Formula, Symmetry, Method, Formation energy [eV/atom]
NaSbO2, C2/c, MACE-MPA-0+D3(BJ) (machine-learned potential), -1.7